Simulation summary

Q: What does PET-OMat-S (machine-learned potential) give for P substituting for N (site 2 of 2) in Y5ScN6 (space group C2/m) (1 in 24)?
A: The ΔE_sub is 2.11 eV.

Q: What does r2SCAN+D4 give for a sheet of CaO4Cl2 (space group Ccce) (1 layer)?
A: The electron affinity is 1.33 eV.

Q: What does PBEsol give for the (100) surface plane of ScSrAs (space group P4/nmm, #129) (thickness t = 6.4 Å)?
A: The work function φ is 3.12 eV.

Task: estimate the r²SCAN result for the point defect Li_Si in SiO₂ (silicon dioxide) (space group I4̄2d, #122) (6.25% Li doping).
Answer: M_tot per cell 3 μ_B and largest local magnetic moment (spin contribution) 0.550 μ_B

Task: estimate the PET-MAD-S 1.6 (machine-learned potential) result for MgTiOs2 (space group Cmmm).
Answer: bulk modulus B_0 160 GPa

Q: What does HSE06 give for the (010) surface plane of InZrSb₂ (space group Amm2, #38) (thickness t = 4.0 Å)?
A: The theoretical bandgap is 0.00 eV.

Q: What does HSE06 give for the neutral point defect Va_Hf (site 2 of 2) in Zr₄Hf₃N₇ (space group C2/m, #12) (42-atom supercell)?
A: The D(E) averaged from about 0.4 eV below to about 0.4 eV above E_F is 0.245 states/eV per atom.

Task: estimate the r²SCAN result for the neutral point defect Va_Sb in GaSc₄C₂Sb (space group P6̄m2, #187) (32-atom supercell).
Answer: D(E) averaged from about 0.4 eV below to about 0.4 eV above E_F 0.345 states/eV per atom

Q: What does HSE06 give for a neutral Sc interstitial in Sc7NiI12 (space group R-3) (40-atom cell) (remark: doubtful)?
A: The theoretical maximum bandgap in the neighbourhood of the Fermi energy is 0.609 eV and the theoretical ε(lowest unoccupied) − ε(highest occupied) is 0.609 eV.

Q: What does HSE03 give for Zn₈AuMg₃ (space group Cm, #8)?
A: The D(E) averaged from about 0.4 eV below to about 0.4 eV above E_F is 0.206 states/eV per atom.

Task: estimate the PBEsol result for the (101) surface plane of Mo₄VSi₃ (space group I4/mcm, #140) (thickness t = 4.3 Å).
Answer: specific surface energy 2.56 J m⁻²

Task: estimate the PBEsol result for the (112̄0) surface plane of Zn₂CdS₂Se (space group R3m, #160) (thickness t = 3.9 Å).
Answer: specific surface energy 0.29 J m⁻²